DFT results

triclinic NaPF6 (space group P1) / r2SCAN+rVV10 / formation energy with respect to competing phases 28 meV/atom
trigonal NaLaMgH6 (space group P3m1) / r2SCAN / E_f -0.44 eV/atom
SrNiCuSi (space group R3m) / r2SCAN / volumetric mass density 5.23 g/cc / formation energy with respect to competing phases 5 meV/atom / cohesive energy 4.16 eV/atom / density of states at the Fermi level 0.41 per eV per atom
tetragonal Tl2PtSiS4 (space group I4/mcm) / r2SCAN+rVV10, averaged at 300 K / average hole effective mass 0.514 m_0
Mg2RhPd (space group Fm-3m) / r2SCAN / intrinsic resistivity at 300 K 3.9 μΩ·cm
orthorhombic Hf(CN2)2 (space group Pnnm) / r2SCAN+rVV10 / E_f -0.60 eV/atom
orthorhombic KLiCoH5 (space group Amm2) / r2SCAN / maximum phonon frequency ω_max at the Gamma point (no NAC) 1852 1/cm / position of the strongest IR band 1496 1/cm / IR intensity ratio I_max/ΣI 57 % / IR intensity of the strongest mode 6072 km/mol per formula unit / total integrated infrared absorption intensity per unit volume 122.26 km/mol per Å³
LiCaI3 (space group R-3c), temperature: 300 / PET-OMAD, anharmonic (SCPH), at 300 K (on a structure that the potential relaxed and DFT didn't) / volume at 300 K from SCPH with a machine-learned potential 37.13 Å^3/atom
orthorhombic KAuPo (space group Pmma) / PBEsol / volume per atom 36.1 Å^3/atom
cubic YZn2Al (space group Fm-3m) / r2SCAN / E_f -0.32 eV/atom
orthorhombic Nb4SiTe4 (space group Pbam) / r2SCAN / volumetric mass density 5.99 g/cc / formation energy with respect to competing phases -122 meV/atom / cohesive energy 5.11 eV/atom / density of states at the Fermi level 0.13 per eV per atom
rhombohedral VBr3 (space group R-3) / r2SCAN+rVV10 / hole effective mass in the heaviest direction 8.48 m_0 / energy separation to the next band at the valence band maximum 0.11 eV / minimum interband spacing to the next-higher band over near-edge electron states 0.00 eV / smallest energy separation to the next band among states near the valence band maximum 0.00 eV